At the PBE level, Li2BiNbO6 (space group R3) ((10-10) biaxial strain, ε = +1%) (remark: doubtful) shows a hole mass (harmonic mean over directions) of 2.447 m_e.

At the PBE+D3(BJ) level, KAlTe2 (space group Amm2) shows a density of 4.269 g/cm³, a mean distance to the nearest neighbour of 2.837 Å, a lattice constant a of 3.886 Å, a lattice constant b of 3.907 Å, a lattice constant c of 16.46 Å and a mean distance from the K site to its 5 nearest neighbours of 3.407 Å.